First-principles data

## RuSn₂ (space group I4/mcm), substitutional Pd impurity at the Ru site (Pd_Ru), sublattice concentration 1/8
r2SCAN results
DOS near E_F (about ±0.4 eV): 0.536 states/eV per atom

## BaTiH₄ (space group R3̄m), neutral Ba vacancy (V_Ba), 42-atom host supercell
OFR2 results
remark: doubtful: the cells may differ in a second way, such as a distortion that only some of them made, so their differences needn't come from the stated change
DOS near E_F (about ±0.4 eV): 0.122 states/eV per atom

## YRhP (space group I41md)
r2SCAN results
DOS near E_F (about ±0.4 eV): 0.495 states/eV per atom

## TiAl2 (space group I4/mmm), neutral Ti vacancy, 27-atom cell
mBEEF results
DOS near E_F (about ±0.4 eV): 0.605 states/eV per atom

## HfCoNiIn (space group F4̄3m), substitutional Fe impurity at the Ni site (Fe_Ni), sublattice concentration 1/8
PBEsol results
DOS near E_F (about ±0.4 eV): 0.765 states/eV per atom
spin polarisation of the electronic states near the Fermi level: -6.87 %
total spin magnetic moment of the cell: 4.607 Bohr magnetons
maximum atom-resolved spin moment: 0.810 Bohr magnetons

## LaYAuSi3 (space group Fmmm), Cd substituting for Au, 1 in 4
r2SCAN results
DOS near E_F (about ±0.4 eV): 0.332 states/eV per atom

## HfZrTi3N5 (space group I4mm), C substituting for N (next to 1 Hf, 4 Ti and 1 Zr), 20% C
r2SCAN results
DOS near E_F (about ±0.4 eV): 0.360 states/eV per atom

## Ba7Bi3O2 (space group I4/mmm)
HSE06 results
DOS near E_F (about ±0.4 eV): 0.408 states/eV per atom

## L12 Ni₃Ge (space group Pm3̄m), substitutional In impurity at the Ge site (In_Ge), sublattice concentration 1/8
HSE12s results
DOS near E_F (about ±0.4 eV): 0.517 states/eV per atom

## TiMo₃S₄Se₄ (space group P3m1)
HSE06+D3(BJ) results
remark: doubtful: the average over energy may be far from the value at the Fermi level itself, and can even change the other way
DOS near E_F (about ±0.4 eV): 0.052 states/eV per atom

## Pt₉InSn₂ (space group P4/mmm), substitutional Au impurity at the Pt site (Au_Pt) (site 3 of 4), sublattice concentration 1/36
vdW-DF2 results
DOS near E_F (about ±0.4 eV): 0.429 states/eV per atom

## RhNiCu₆ (space group P4/mmm)
r2SCAN+SOC results
DOS near E_F (about ±0.4 eV): 0.747 states/eV per atom

## Sn₄Si₄C₃Ge₅ (space group P1)
OFR2 results
DOS near E_F (about ±0.4 eV): 0.101 states/eV per atom

## BaScIrO₆ (space group P312), neutral Ir self-interstitial (Irᵢ), 27-atom host supercell
PBEsol results
DOS near E_F (about ±0.4 eV): 0.395 states/eV per atom
spin polarisation of the electronic states near the Fermi level: -2.61 %
total spin magnetic moment of the cell: 8.739 Bohr magnetons
maximum atom-resolved spin moment: 1.265 Bohr magnetons

## Fe₂CoNi (space group Pmmm)
HISS results
DOS near E_F (about ±0.4 eV): 0.287 states/eV per atom
spin polarisation of the electronic states near the Fermi level: -32.35 %
maximum atom-resolved spin moment: 3.303 Bohr magnetons

## Ca5Sn2Sb (space group Fmmm), Pb substituting for Sn, 1 in 8
PBEsol results
DOS near E_F (about ±0.4 eV): 0.344 states/eV per atom